Simulation summary

With DFT (r2SCAN), we obtain for a MgBeSe₂(110) slab in I4̄2d (top layer Se, then MgBe) a theoretical surface gap of 3.26 eV.
Calculations on the (110) surface of Hg4TeS3 in Pmn21 (ending in HgS over Hg) with r2SCAN+rVV10 yield an average surface stress (fxx + fyy)/2 (positive in tension) of -0.1 N/m.
Calculations on MnSbTe4 in C2/m with r2SCAN+rVV10 yield a total magnetic moment per atom of 0.49 μ_B/atom.
Calculations on V_{Si} in SiP₂O₇ in P6₃/m (in the growth that favours it most) with r2SCAN with HSE06 band edges yield a formation energy E_f of the defect with charge +2 for a Fermi level at the top of the valence band of 6.31 eV, a formation energy E_f of the defect with charge +1 for a Fermi level at the top of the valence band of 6.75 eV, a formation energy E_f of the defect with charge 0 for a Fermi level at the top of the valence band of 8.37 eV, a formation energy E_f of the defect with charge -1 for a Fermi level at the top of the valence band of 10.83 eV, a formation energy E_f of the defect with charge -3 for a Fermi level at the top of the valence band of 17.30 eV and a formation energy E_f of the defect with charge -4 for a Fermi level at the top of the valence band of 22.89 eV.
With DFT (r2SCAN), we obtain for an isolated Ir impurity in orthorhombic W₂C (remark: it replaces W; with a chemical potential of 0.0 eV for the replaced atom) a solution energy referenced to the solute's elemental chemical potential of 1.28 eV.
Calculations on P_{C} in 4H-SiC (site 2a at 0 0 0.19, in the growth that favours it most) with r2SCAN with HSE06 band edges (remark: further charges may be stable) yield a formation energy with the Fermi level at midgap of 1.52 eV.
Calculations on V_{K} in antifluorite K₂Te (in the growth that favours it most) with r2SCAN+rVV10 with HSE06 band edges (remark: further charges may be stable) yield a formation energy E_f of the defect with charge 0 for a Fermi level at the top of the valence band of 1.19 eV and a formation energy E_f of the defect with charge -1 for a Fermi level at the top of the valence band of 2.36 eV.
Calculations on the (101) surface of HfTi2Ni4Sb4 in I-42m (ending in half a plane of Sb over Ni, from the bulk band edges) with DFT (r2SCAN) yield a VBM depth below vacuum of 4.77 eV.